Simulation summary

zinc blende GaAs, cobalt interstitial, lowest-energy structure taken separately for each charge | HSE06 | relaxation volume (charge +1, Fermi level at the valence band top) 7.0 Å³ | relaxation volume (charge +1, Fermi level at the conduction band bottom) 25.8 Å³ | slope of the formation energy with tensile biaxial strain in the (001) plane (charge +1, Fermi level at the valence band top) -36 meV/% | slope of the formation energy with tensile strain under uniaxial stress along [110] (charge +1, Fermi level at the valence band top) -18 meV/%
ordered Hf0.5Zr0.5O2 (Pc), lanthanum-fluorine pair (La_{Zr}–F_{O}), ordered alloy, ground-state structure in each charge state | DD-r²SCAN (remark: not checked against measurements) | relaxation volume (charge 0) 13.1 Å³ | slope of the formation energy with tensile biaxial strain in the (001) plane (charge 0) -252 meV/% | slope of the formation energy with tensile strain under uniaxial stress along [100] (charge 0) -73 meV/%